gaseous InMe2(OPh), name: dimethyl(phenoxo)indium by ωB97M-V//ωB97X-D3(BJ) => contribution of carbon 2p atomic orbitals to the molecular orbital that loses an electron on vertical ionization 73 %, contribution of oxygen 2p atomic orbitals to the molecular orbital that loses an electron on vertical ionization 23 %, √⟨r²⟩ of the orbital emptied upon vertical ionization 2.0 angstrom
gaseous Si(allyl)Cl3, name: (allyl)trichlorosilane by ωB97M-V//ωB97X-D3(BJ) => contribution of carbon 2p atomic orbitals to the molecular orbital that loses an electron on vertical ionization 85 %, contribution of chlorine 3p atomic orbitals to the molecular orbital that loses an electron on vertical ionization 6 %, √⟨r²⟩ of the orbital emptied upon vertical ionization 1.8 angstrom
gaseous [AlMe2(OiPr)]2, name: isopropoxodimethylaluminium dimer by ωB97M-V//ωB97X-D3(BJ) => contribution of carbon 2p atomic orbitals to the molecular orbital that loses an electron on vertical ionization 69 %, contribution of oxygen 2p atomic orbitals to the molecular orbital that loses an electron on vertical ionization 14 %, contribution of carbon 2s atomic orbitals to the molecular orbital that loses an electron on vertical ionization 6 %, contribution of hydrogen 1s atomic orbitals to the molecular orbital that loses an electron on vertical ionization 5 %, √⟨r²⟩ of the orbital emptied upon vertical ionization 2.8 angstrom
gaseous Ru(dmbd)(CO)3, name: tricarbonyl(2,3-dimethylbutadiene)ruthenium by ωB97M-V//ωB97X-D3(BJ) => contribution of carbon 2p atomic orbitals to the molecular orbital that loses an electron on vertical ionization 44 %, contribution of ruthenium 4d atomic orbitals to the molecular orbital that loses an electron on vertical ionization 34 %, contribution of carbon 2s atomic orbitals to the molecular orbital that loses an electron on vertical ionization 8 %, contribution of oxygen 2p atomic orbitals to the molecular orbital that loses an electron on vertical ionization 6 %, contribution of hydrogen 1s atomic orbitals to the molecular orbital that loses an electron on vertical ionization 5 %, √⟨r²⟩ of the orbital emptied upon vertical ionization 2.0 angstrom